Formula & Symmetry & Method & Mobility with 10¹⁹ holes per cm³ at 600 K by AMSET [cm²/(V s)] \\
\hline
Zn2Si2SbAs3 & C2 & AMSET without the carriers' screening of phonons (r2SCAN's bands fitted to HSE06's, with spin-orbit coupling) & 94 \\